Computed values

[r2SCAN-D4//ωB97X-D3(BJ)] gas-phase dissociation Sn(tBu)(NMe2)3 → Sn(NMe2)3 + tBu (remark: not checked against measurements): energy required to break the bond at T = 0 K = 1.67 eV
[r2SCAN-D4//ωB97X-D3(BJ)] gas-phase dissociation Si(iBu)Cl3 → Si(iBu)Cl2 + Cl (remark: not checked against measurements): energy required to break the bond at T = 0 K = 4.64 eV
[B2GP-PLYP-D3(BJ)//ωB97X-D3(BJ)] gas-phase dissociation ReO2(NMe2) → ReO(NMe2) + O (remark: not checked against measurements): energy required to break the bond at T = 0 K = 7.52 eV
[B2GP-PLYP-D3(BJ)//ωB97X-D3(BJ)] the gas-phase dissociation Rh(allyl)2 → Rh(allyl) + allyl (remark: not checked against measurements): energy required to break the bond at T = 0 K = 2.55 eV
[B2GP-PLYP-D3(BJ)//ωB97X-D3(BJ)] gas-phase dissociation SnMe2(OH) → SnMe(OH) + CH3 (remark: not checked against measurements): energy required to break the bond at T = 0 K = 1.17 eV
[r2SCAN-D4//ωB97X-D3(BJ)] gas-phase IrF(CO) fragmenting into Ir(CO) and atomic fluorine (remark: not checked against measurements): energy required to break the bond at T = 0 K = 4.34 eV
[ωB97M-V//ωB97X-D3(BJ)] the gas-phase dissociation As(SiMe3)Cl2 → As(SiMe3)Cl + Cl (remark: not checked against measurements): energy required to break the bond at T = 0 K = 3.25 eV
[B2GP-PLYP-D3(BJ)//ωB97X-D3(BJ)] gas-phase dissociation ZnHMe → ZnH + CH3 (remark: not checked against measurements): energy required to break the bond at T = 0 K = 3.07 eV
[B2GP-PLYP-D3(BJ)//ωB97X-D3(BJ)] gas-phase AsHF fragmenting into AsF and atomic hydrogen (remark: not checked against measurements): energy required to break the bond at T = 0 K = 2.70 eV
[r2SCAN-D4//ωB97X-D3(BJ)] gas-phase dissociation HfCpF3 → HfF3 + Cp (remark: not checked against measurements): energy required to break the bond at T = 0 K = 4.20 eV
[B2GP-PLYP-D3(BJ)//ωB97X-D3(BJ)] gas-phase dissociation SiH2Et → SiHEt + H (remark: not checked against measurements): energy required to break the bond at T = 0 K = 2.93 eV
[PBE0-D3(BJ)//ωB97X-D3(BJ)] the gas-phase dissociation Ru(CO)3(CNMe) → Ru(CO)2(CNMe) + CO, CNMe: methyl isocyanide (remark: not checked against measurements): energy required to break the bond at T = 0 K = 1.91 eV